Compound; Case; Method; Remark; Shortest bond from adsorbate O to surface In [Å]; Shortest bond from adsorbed O to substrate O [Å]
atomic O adsorbed on bare bixbyite In2O3(111); surface coverage 0.56 /nm²; r²SCAN+rVV10; a bond of the surface opens; 2.06; 1.48